Simulation summary

Task: estimate the DFT (PBE) result for monoclinic LuNbO₄ (P2₁).
Answer: ε(0) 23
When LuNbO4 (C2/c) is measured, the static permittivity is 17.4 (ceramic, microwave frequency (GHz)).

Q: What does EAM (force field) give for orthorhombic TiWAl₄ (Amm2)?
A: The mean atomic volume is 17 Å³ per atom.

Q: What does DFT-LDA give for an antimony-on-silicon substitution (site 3 of 4) in monoclinic LaTi₃Si₄ (Pm) (12.5% Sb doping)?
A: The average DOS within approximately ±0.4 eV of the Fermi level is 0.602 states/eV per atom.

Task: estimate the DFT-LDA result for orthorhombic FePtPdNi (Pmmm).
Answer: average DOS within approximately ±0.4 eV of the Fermi level 1.074 states/eV per atom, spin polarisation in the vicinity of the Fermi level -49.35 % and maximum atom-resolved spin moment 3.033 μ_B